Computed values

When the Ta2Se–monolayer PtS2 interface is calculated with r2SCAN+rVV10, the unrelaxed W_sep is 0.359 J m⁻², the sheet-to-surface distance is 3.18 angstrom, the WF of the contact is 3.80 eV and the vacuum level shift on adding the 2D layer is 0.957 eV.